Calculated properties

Sn₂PtS₅Se in Cm, monoclinic (under biaxial strain of +3% in the (100) plane) was studied in GGA-PBE, where its harmonic average of the effective mass of holes over crystal directions equals 0.492 mₑ.
Within GGA-PBE, hafnium tungsten oxide (HfWO₅) in Cc, monoclinic is found to have a mass per unit volume of 8.245 g/cc, an average nearest-neighbor distance of 1.867 Å, an a of 13.13 Å, a unit-cell edge length b of 4.943 Å, a unit cell dimension c of 5.686 Å and a cell angle beta (conventional cell) of 105.1 °.